Computed values

Task: estimate the r²SCAN result for Hf4NbC4N (C2/m, monoclinic).
Answer: magnetic moment per atom 0.0 μB per atom

Task: estimate the HSE result for CaAl3BO7 (P-1, triclinic).
Answer: magnetic moment per atom 0.0 μB per atom

Q: What does r2SCAN+rVV10 give for PtTe16S7O56 (Pm)?
A: The magnetic moment per atom is 0.0 μB per atom.

Q: What does r²SCAN give for KBaRhMoO6 (F-43m)?
A: The magnetic moment per atom is 0.0 μB per atom.

Task: estimate the r²SCAN result for Ba4Nd2Cu5TaO14 (P4/mmm, tetragonal) (remark: 4f moments left out).
Answer: magnetic moment per atom 0.0 μB per atom

Q: What does r²SCAN give for Sc4Hf2C4IBr (Pmma)?
A: The magnetic moment per atom is 0.0 μB per atom.

Q: What does r2SCAN+rVV10 give for Cu2InGaTe2Se2 (C2)?
A: The magnetic moment per atom is 0.0 μB per atom.

Task: estimate the r²SCAN result for Ti4TcO10 (I41/a, tetragonal).
Answer: magnetic moment per atom 0.0 μB per atom

Q: What does r²SCAN give for Sc4Ti2C4NBr (P-3m1, trigonal)?
A: The magnetic moment per atom is 0.0 μB per atom.

Task: estimate the r2SCAN+rVV10 result for Pd3BiSbTe2 (P3m1, trigonal).
Answer: magnetic moment per atom 0.0 μB per atom

Q: What does r2SCAN+rVV10 give for Mg2OsBr6 (R-3, rhombohedral)?
A: The magnetic moment per atom is 0.0 μB per atom.

Q: What does r2SCAN+U+rVV10 give for Cs2Lu2Ti3O10 (C2/c, monoclinic)?
A: The magnetic moment per atom is 0.0 μB per atom.

Q: What does r²SCAN give for RbSc3Ti2N6 (P-3m1)?
A: The magnetic moment per atom is 0.0 μB per atom.

Q: What does r2SCAN+rVV10 give for K2PbHgS4 (I-42m)?
A: The magnetic moment per atom is 0.0 μB per atom.

Task: estimate the r²SCAN result for MgCr5S8 (I-4m2, tetragonal).
Answer: magnetic moment per atom 1.1 μB per atom

Q: What does r²SCAN give for InAl3As4 (Pmn21)?
A: The magnetic moment per atom is 0.0 μB per atom.

Q: What does r²SCAN give for Ca3Y3ScMg22 (R3m, rhombohedral)?
A: The magnetic moment per atom is 0.0 μB per atom.

Q: What does r²SCAN give for NaLiBe3O4 (P-1, triclinic)?
A: The magnetic moment per atom is 0.0 μB per atom.

Task: estimate the HSE result for Ca2GaAlO5 (Ima2, orthorhombic).
Answer: magnetic moment per atom 0.0 μB per atom

Task: estimate the r²SCAN result for Pb3Hf2O10 (Pca21, orthorhombic).
Answer: magnetic moment per atom 0.0 μB per atom

Q: What does HSE06+D3 give for ZnBeTe2 (Pna21, orthorhombic)?
A: The magnetic moment per atom is 0.0 μB per atom.

Task: estimate the r2SCAN+rVV10 result for K2CuZnAlTe4 (I222, orthorhombic).
Answer: magnetic moment per atom 0.0 μB per atom

Q: What does r2SCAN+rVV10 give for scandium(III) telluride (Fddd, orthorhombic)?
A: The magnetic moment per atom is 0.0 μB per atom.

Task: estimate the r2SCAN+rVV10 result for RbSbS2 (C2/c, monoclinic).
Answer: magnetic moment per atom 0.0 μB per atom

Q: What does r²SCAN give for K3BiSe4 (Pnma)?
A: The magnetic moment per atom is 0.0 μB per atom.

Q: What does r2SCAN+rVV10 give for BaLa9As8SeS (R3m, rhombohedral)?
A: The magnetic moment per atom is 0.0 μB per atom.

Q: What does r²SCAN give for CaZn3Al2 (P63/mmc)?
A: The magnetic moment per atom is 0.0 μB per atom.

Q: What does r²SCAN give for Ba2CuNbO6 (Fm-3m, cubic)?
A: The magnetic moment per atom is 0.0 μB per atom.

Task: estimate the r2SCAN+rVV10 result for Al3SbTe2Se (Cmc21).
Answer: magnetic moment per atom 0.0 μB per atom

Task: estimate the r²SCAN result for Na2SrGeSb2(PO4)6 (R3, rhombohedral).
Answer: magnetic moment per atom 0.0 μB per atom

Q: What does r2SCAN+D3 give for tricesium monoxide (P63/mcm, hexagonal)?
A: The magnetic moment per atom is 0.0 μB per atom.

Task: estimate the r2SCAN+rVV10 result for Hf3Si4Se2 (I4/mmm, tetragonal).
Answer: magnetic moment per atom 0.0 μB per atom